Calculated properties

transition-state theory on HSE06-D3(BJ)//r2SCAN+rVV10 predicts that the reaction [C2H3O2]* + MoOF4 → F* + [C2H3O2]MoOF3 at a full inhibitor layer of acetic acid (bound by AcOH + OH* → C2H3O2* + H2O; 3.4 per nm²) on amorphous SiO$_2$ surface with an OH density of 4.1 nm⁻² (surface cell area 1.45 nm², p = 10 Pa) (remark: not checked against measurements; one patch of a glass that a learned potential made; the slab has a lower form; with estimated vibrations) has a Arrhenius activation energy of desorption of the gaseous product (400 °C) of 0.88 eV and a log10 of the rate constant of desorption of the gaseous product in s⁻¹ (400 °C) of 12.7.